Calculated properties

Calculations on thermal ALD of Ni on Ni(111) from Ni(acac)2, then O2, then CH3OH (doses: 10 Pa for 2 s then 100 Pa for 10 s then 100 Pa for 10 s, with 5 s purges, acac: acetylacetonate) with a mean-field microkinetic model on rev-vdW-DF2 (worse than guessing on published processes) (remark: this model missed its lab check; may miss an oxide, with no Hubbard U; the model has no sink for the precursor's carbon, so any that stays limits growth; no sign that the precursor is stable; saturation is unsure, as dense layers rebuild the surface; rests on which adsorbates are assumed to crowd each other; the precursor may go on decomposing, so the real window may end far lower; the film may be impure; the window has gaps) yield a highest temperature of the ALD window (scanned from 50 to 400 °C) of 400 °C.

Calculations on thermal ALD of TaN on N-terminated ε-TaN(10-11) from Ta(N(CH3)2)5, then H2, then NH3 (doses: 10 Pa for 2 s then 100 Pa for 10 s then 100 Pa for 10 s, with 5 s purges) with a mean-field microkinetic model on rev-vdW-DF2 (worse than guessing on published processes) (remark: this model missed its lab check; the model lacks some of a nitride's states, so a lack of growth may be false; the model has no sink for the precursor's carbon, so any that stays limits growth; no sign that the precursor is stable; the precursor may go on decomposing, so the real window may end far lower; the film may be impure; a dose's limit may be the assumed depth at some temperatures) yield a highest temperature of the ALD window (scanned from 50 to 400 °C) of 400 °C.